tetragonal Fe₃Rh₁₂Ga (P4/mmm); DFT-r2SCAN; number of electrons in occupied 3d states per Fe atom 6.4; Fe 3d-band center vs. EF (occupied states) -3.65 eV; number of electrons in occupied 4d states per Rh atom 8.3; Rh 4d-band center vs. EF (occupied states) -2.82 eV; number of electrons in occupied 4s states per Ga atom 1.1; Ga 4s-band center vs. EF (occupied states) -7.33 eV